monoclinic Ca2InPt2 in C2/c, nickel dopant on a platinum site, 8.33% Ni substitution
functional: r2SCAN+SOC
density of electronic states g(E) within roughly 0.4 eV on either side of the Fermi level: 0.379 states/eV per atom

tetragonal CuGaMg6O8 in P4/mmm, neutral copper-on-magnesium antisite (site 1 of 3), 32-atom supercell
functional: LDA
density of electronic states g(E) within roughly 0.4 eV on either side of the Fermi level: 0.185 states/eV per atom

L12 GeMn3, tin dopant on a manganese site, 1 of 24 replaced
functional: r²SCAN
density of electronic states g(E) within roughly 0.4 eV on either side of the Fermi level: 0.800 states/eV per atom
spin polarisation of the electronic states near the Fermi level: -20.85 %
max. atomic spin moment m_s: 3.498 Bohr magnetons

Ni8Sn2Sb in Immm, neutral Ni vacancy (10-fold site), 33-atom cell
functional: PBEsol
density of electronic states g(E) within roughly 0.4 eV on either side of the Fermi level: 0.804 states/eV per atom

cubic MgPSr3 in Pm-3m, neutral vacant strontium site, 40-atom supercell
functional: r²SCAN
density of electronic states g(E) within roughly 0.4 eV on either side of the Fermi level: 0.796 states/eV per atom

Pb2CdSnTe4 in P4mm
functional: HSE06
density of electronic states g(E) within roughly 0.4 eV on either side of the Fermi level: 0.059 states/eV per atom

Pd2Bi in P-62m
functional: PBEsol
density of electronic states g(E) within roughly 0.4 eV on either side of the Fermi level: 0.478 states/eV per atom

tetragonal CaCu2P2 in P4/nmm, neutral calcium-on-copper antisite (5-fold site), 30-atom supercell
functional: r2SCAN-L
density of electronic states g(E) within roughly 0.4 eV on either side of the Fermi level: 0.254 states/eV per atom

monoclinic As3Nb5P5Ta3 in Cm, neutral hydrogen in an interstitial position, 32-atom supercell
functional: N12
density of electronic states g(E) within roughly 0.4 eV on either side of the Fermi level: 0.278 states/eV per atom

tetragonal CoFe3Ni3Pt in P4mm
functional: r²SCAN
density of electronic states g(E) within roughly 0.4 eV on either side of the Fermi level: 0.745 states/eV per atom
spin polarisation of the electronic states near the Fermi level: -57.37 %
max. atomic spin moment m_s: 3.054 Bohr magnetons

rock-salt InP in Fm-3m, Sn substituting for P, 1 in 27
functional: optB88-vdW
remark: doubtful
density of electronic states g(E) within roughly 0.4 eV on either side of the Fermi level: 0.428 states/eV per atom

orthorhombic MoS4Ta in Pmma
functional: rVV10
density of electronic states g(E) within roughly 0.4 eV on either side of the Fermi level: 0.506 states/eV per atom
G_H: 29.94 GPa
E_Hill: 76.06 GPa
Poisson's ratio (Voigt–Reuss–Hill average): 0.270

rhombohedral Fe3NiTa2 in R-3m, tungsten dopant on a tantalum site, 1 of 8 replaced
functional: HSE06
density of electronic states g(E) within roughly 0.4 eV on either side of the Fermi level: 0.437 states/eV per atom
spin polarisation of the electronic states near the Fermi level: 27.41 %
total magnetic moment per cell: 46.66 Bohr magnetons
max. atomic spin moment m_s: 3.379 Bohr magnetons

4Ha-Se2Ta, platinum dopant on a tantalum site (site 1 of 3), 1 of 16 replaced
functional: optB86b-vdW
remark: doubtful: the cells may differ in a second way, such as a distortion that only some of them made, so their differences needn't come from the stated change
density of electronic states g(E) within roughly 0.4 eV on either side of the Fermi level: 0.540 states/eV per atom

Y3Rh9Sn3Si2 in P-62m, Sc substituting for Y, 1 in 6
functional: r²SCAN
density of electronic states g(E) within roughly 0.4 eV on either side of the Fermi level: 0.277 states/eV per atom

tetragonal Cr3Mo4Ta2V2W5 in I-42m
functional: optPBE-vdW
density of electronic states g(E) within roughly 0.4 eV on either side of the Fermi level: 0.548 states/eV per atom